Q: What does HSE06 give for Zr₂Nb (No. 63)?
A: The calculated band gap is 0.00 eV.

Q: What does PET-OMat-S (machine-learned potential) give for Ti₂AlC (No. 166)?
A: The formation enthalpy is -0.71 eV atom⁻¹.

Q: What does HSE06 give for PbSiO₄ (No. 13) (at the lattice parameters of SnSiO₄)?
A: The calculated band gap is 3.03 eV.

Q: What does MACE-MPA-0 (machine-learned potential) give for lanthanum digermanide (No. 166)?
A: The formation enthalpy is -0.59 eV atom⁻¹.